Simulation summary

compound; case; theory; remark; elastic stiffness coefficient c11 (Voigt notation) [GPa]; elastic stiffness coefficient c12 (Voigt notation) [GPa]; elastic stiffness coefficient c13 (Voigt notation) [GPa]; elastic stiffness coefficient c33 (Voigt notation) [GPa]; elastic stiffness coefficient c44 (Voigt notation) [GPa]
Al₀.₆₇Sc₀.₃₃N:P (wurtzite, 2.08% of anion sites substituted); stress-free, one quasi-random Al32Sc16PN47 cell, single domain; DFT (LDA); not checked against measurements; 304; 158; 135; 195; 98